r²SCAN+rVV10 gives SnSi₂Ge₃ (space group Cc) (+1.5% biaxial (001) strain at constant perpendicular cell length) a directionally averaged hole effective mass (harmonic mean) of 0.105 m₀.
PBE gives ordered Ba₀.₅Sr₀.₅TiO₃ (space group P4/mmm) (+2.4% axial strain in the [100] direction) a directionally averaged hole effective mass (harmonic mean) of 1.204 m₀.
PBE predicts that Hf3Si3N8 (space group R-3m) has a directionally averaged hole effective mass (harmonic mean) of 0.674 m₀.
PBE gives InCu7O4 (space group C2/m) (+3.6% biaxial strain in the (001) plane, other dimensions held) a directionally averaged hole effective mass (harmonic mean) of 1.651 m₀.
mBJ gives Ga₃AlIn₂N₆ (space group P31m) (+3% axial strain in the [11̄00] direction) a directionally averaged hole effective mass (harmonic mean) of 0.587 m₀.
r2SCAN gives ordered Hf₀.₂₅Zr₀.₂₅Ti₀.₅O₂ (space group Cmm2) (+0.5% axial strain in the [100] direction) a directionally averaged hole effective mass (harmonic mean) of 2.432 m₀, an energy difference ΔE with respect to the unstrained lattice of 0.361 meV atom⁻¹ and a longitudinal stress in uniaxial tension (+) or compression (−) of 1.978 GPa.
r²SCAN+D3(BJ) gives silicon carbide (space group P6₃/mmc) a directionally averaged hole effective mass (harmonic mean) of 0.644 m₀. Experimentally, SiC (4H, P63mc) has a hole mass of 1 m_e (300 K).
SCAN predicts that Al₆MoO₁₂ (space group R3̄) (shear strain of +3.38% between the [112̄0] and [11̄00] directions) (remark: doubtful) has a directionally averaged hole effective mass (harmonic mean) of 1.007 m₀.
PBEsol gives InGa₂Al₃As₆ (space group Pm) a directionally averaged hole effective mass (harmonic mean) of 0.158 m₀.
LDA predicts that BiPb₂NbO₆ (space group Pmm2) (remark: doubtful) has a directionally averaged hole effective mass (harmonic mean) of 1.560 m₀.
PBEsol predicts that ordered Cs₀.₅Rb₀.₅Cl (space group P4/mmm) (remark: doubtful) has a directionally averaged hole effective mass (harmonic mean) of 1.268 m₀.
GFN1-xTB (tight binding) gives ordered W₀.₅Mo₀.₅S₀.₅Se₁.₅ (space group P3m1) a directionally averaged hole effective mass (harmonic mean) of 0.835 m₀.
PBE gives ordered Sc₀.₅In₀.₂₅Al₀.₂₅N (space group C2/m) (+0.8% axial strain in the [100] direction) (remark: doubtful: the k-points may have missed a band edge, or a crossing of bands) a directionally averaged hole effective mass (harmonic mean) of 0.733 m₀.
PBEsol predicts that Si₂GeO₆ (space group C222) (+2.4% biaxial (100) strain at constant perpendicular cell length) (remark: doubtful) has a directionally averaged hole effective mass (harmonic mean) of 2.876 m₀ and an energy difference ΔE with respect to the unstrained lattice of 12.59 meV atom⁻¹.
PBEsol gives ordered Mg₀.₅Zn₀.₅O (space group Cm) (+1% biaxial (010) strain at constant perpendicular cell length) (remark: doubtful) a directionally averaged hole effective mass (harmonic mean) of 0.878 m₀.
PBE+U+D3(BJ)-ATM gives ZnSn₃O₄ (space group I4mm) (+1% axial strain in the [001] direction) a directionally averaged hole effective mass (harmonic mean) of 1.172 m₀, an energy difference ΔE with respect to the unstrained lattice of 0.181 meV atom⁻¹ and a longitudinal stress in uniaxial tension (+) or compression (−) of 0.300 GPa.